Simulation summary

Compound & Symmetry & System & Method & Result \\
\hline
Pd$_6$Mg$_2$B & Fm$\bar{3}$m, #225 & +3% axial strain in the [110] direction & hybrid DFT (HSE06) & computed band gap 0.0 eV \\
copper & Im$\bar{3}$m, #229 & - & DFT (r2SCAN) & density of states within about 0.2 eV of the Fermi level 0.294 states/eV per atom; mean Fermi velocity 11.37 10⁵ m/s; energy relative to the fcc structure 30.61 meV/atom \\
ZnPb$_5$Se$_3$Te$_3$ & P3m1, #156 & - & hybrid DFT (HSE06) & formation energy -0.5 eV per atom \\
ordered WSe$_{1.5}$Te$_{0.5}$ & R3m, #160 & - & r²SCAN+rVV10 & elastic constant C13 13.24 GPa; elastic constant C33 43.48 GPa; elastic constant C44 14.87 GPa; Poisson's ratio (Hill average) 0.212 \\
RbAlSe2O8 & P-3m1 & at 16 GPa & HSE06+BSE & binding energy of the lowest direct exciton 1.354 eV; energy of the lowest bright exciton 4.369 eV; refractive index at 589 nm with excitons 1.762 \\
NiPtZr$_3$Hf$_3$ & R3, #146 & - & optPBE-vdW & density of states within about 0.2 eV of the Fermi level 1.233 states/eV per atom \\
Ti3Ru2Ir & P4/mmm & - & PET-MAD-S 1.6 (machine-learned potential) & volume 15 Å³ per atom \\
PdNiK$_4$Se$_4$ & C2/m, #12 & - & MACE-MPA-0 (machine-learned potential) & volume 28 Å³ per atom \\